Computed values

DFT (r2SCAN) run on CsSbF4 [C2], on the lattice of CsAsF4 finished: mean NN distance = 2.151 Å, mean distance between the antimony site and the 4 closest atoms = 2.000 Å
DFT (PBEsol) run on V4Ni3Co [P4/mmm] finished: V/N = 11.6 Å³/atom
hybrid DFT (HSE06) run on BeZnHg3Te5 [Pm], -2% biaxial strain in the (001) plane finished: longest Hg bond length in the first coordination shell = 2.807 Å, out-of-plane strain ε_⊥ for the (001) orientation = 1.388 %
PET-OMAD-S (machine-learned potential) run on cubic Ir7Hg [Fm-3m] finished: polycrystalline shear modulus in the Voigt-Reuss-Hill approximation = 175.0 GPa, Hill Young's modulus E_H = 440.6 GPa, elastic stiffness constant C11 = 479.7 GPa, elastic stiffness constant C12 = 217.1 GPa, elastic stiffness constant C44 = 212.1 GPa, Poisson's ratio from the Hill-averaged bulk and shear moduli = 0.259
DD-PBE0 run on orthorhombic ordered Ba0.25Ca0.75S [Cmmm] finished: calculated smallest direct gap = 3.543 eV
hybrid DFT (HSE06) run on triclinic C12H4I4Se2S4 [P-1], at a pressure of 6 GPa finished: calculated smallest direct gap = 0.223 eV
DFT (PBEsol) run on monoclinic strontium metatantalate [C2/m], +1% (100) biaxial strain finished: effective mass of electrons = 1.11 mₑ
SG4 run on ZnIrBr6 [P-3] (remark: doubtful: it includes the strain energy of another functional's geometry) finished: enthalpy of formation = -0.44 eV per atom